Simulation summary

Crystal  Space group  Case  Theory  Remark  Defect formation energy [eV]
Ge$_{3}$SiC$_{4}$  P$\bar{6}$m2, No. 187  neutral germanium self-interstitial, 32-atom supercell, referenced to the pure elements  LDA  doubtful: it includes the strain energy of another functional's geometry  -0.03
CaAu$_{7}$  Fm$\bar{3}$m, No. 225  neutral gold monovacancy (next to 10 Au and 2 Ca), gold-rich, 32 atoms/cell  r2SCAN+SOC  -  0.33
AuInCr$_{4}$S$_{8}$  F$\bar{4}$3m, No. 216  neutral chromium monovacancy, 28-atom supercell, referenced to the pure elements  r2SCAN  -  4.60
Sc$_{3}$Ru$_{2}$Au  P4/mmm, No. 123  neutral interstitial carbon, 24-atom supercell, referenced to the pure elements  MS-PBEl  doubtful: it includes the strain energy of another functional's geometry  0.80
Cu$_{14}$InGa  P4/mmm, No. 123  neutral indium-on-copper antisite defect (site 1 of 5), 32-atom supercell, referenced to the pure elements  PBEsol  -  0.11
CoAl$_{3}$  Cmcm, No. 63  neutral cobalt monovacancy, aluminum-rich, 24 atoms/cell  vdW-DF-cx  doubtful: it includes the strain energy of another functional's geometry  0.46
La$_{4}$B$_{2}$N$_{5}$  C2/m, No. 12  neutral boron monovacancy, 33-atom supercell, referenced to the pure elements  rSCAN  doubtful: it includes the strain energy of another functional's geometry  3.26
BeSnPAs  Cc, No. 9  neutral phosphorus monovacancy, 32-atom supercell, referenced to the pure elements  r2SCAN  -  2.17
Hg$_{2}$Zn$_{3}$Se$_{5}$  Cm, No. 8  neutral selenium-on-mercury antisite defect (site 2 of 2), 30-atom supercell, referenced to the pure elements  r2SCAN+rVV10  -  1.43
Sr$_{2}$SnS$_{3}$Se  Ama2, No. 40  neutral selenium monovacancy, 28-atom supercell, referenced to the pure elements  r2SCAN  -  1.78
Y6Si2SbTe3  P-1  neutral Sb-on-Te antisite (site 1 of 2), 36-atom cell, from the pure elements  r2SCAN+SOC  doubtful: it includes the strain energy of another functional's geometry  0.65
Hf$_{4}$MoC$_{5}$  R$\bar{3}$m, No. 166  neutral hafnium monovacancy (site 2 of 2), 30-atom supercell, referenced to the pure elements  r2SCAN+SOC  doubtful: it includes the strain energy of another functional's geometry  9.51
InAl4P4Sb  R3m  neutral P vacancy (site 4 of 4), 40-atom cell, from the pure elements  r2SCAN+D3(BJ)-ATM  doubtful  4.00
CrB-type NiB  -  neutral boron monovacancy, boron-rich, 24 atoms/cell  PET-MAD-S 1.6 (machine-learned potential)  -  -0.05
Ga$_{3}$AlN$_{2}$P$_{2}$  P1, No. 1  neutral aluminum monovacancy (4-fold site), 32-atom supercell, referenced to the pure elements  HSE06  -  2.59
TiHg$_{2}$Cd  P4/mmm, No. 123  neutral titanium-on-mercury antisite defect, 32-atom supercell, referenced to the pure elements  PBEsol  -  0.16